Calculated properties

Formula  Case  Functional  Remark  Ionization energy [eV]
BN  sheet, +1% biaxial strain in its plane  rev-vdW-DF2  -  6.01
Tl$_4$O$_3$  two-dimensional structure, biaxial strain ε$_∥$ = -1%  HSE06@PBE  -  4.94
Al2Te3  sheet  DFT (r2SCAN)  -  5.55
In$_3$GaSe$_4$  two-dimensional structure  DFT (PBEsol)  doubtful  6.02